rev-vdW-DF2//r2SCAN+rVV10 predicts that bis(hexafluoroacetylacetonato)copper adsorbed on a full inhibitor layer of aniline (bound by aniline → C6H6N* + ½ H2; 1.9 per nm²), less one molecule per cell, on clean Ru(0001) surface (1.57 nm² supercell) (remark: not checked against measurements) has an adsorption energy of the intact molecule, negative when bound of -3.22 eV.

rev-vdW-DF2//r2SCAN+rVV10 gives MoCl5 adsorbed on a full inhibitor layer of butanoic acid (bound by nPrCOOH → C4H7O2* + ½ H2; 5.6 per nm²), less one molecule per cell, on bare TiN(100) slab (1.78 nm² supercell) (remark: not checked against measurements; it binds more strongly between the inhibitors; the adsorbed precursor is ionized, so this holds only at about one per cell) an adsorption energy of the intact molecule, negative when bound of -1.54 eV.

r2SCAN+rVV10 gives H2 adsorbed on a full inhibitor layer of CF3COOH (bound by CF3COOH + OH* → C2O2F3* + H2O; 3.4 per nm²) on amorphous SiO2 with 4.1 OH per nm² (1.45 nm² cell) (remark: this method missed its lab check on layers' densities and losses; one patch of a glass that a learned potential made; the slab has a lower form) an adsorption energy of the intact molecule, negative when bound of -0.10 eV.

r2SCAN+rVV10 predicts that bis(ethylbenzene)molybdenum adsorbed on amorphous HfO2 with 6.7×10¹⁴ OH/cm² (1.19 nm² supercell) (remark: not checked against measurements; crowded by its periodic images; one patch of a glass that a learned potential made) has an adsorption energy of the intact molecule, negative when bound of -1.40 eV.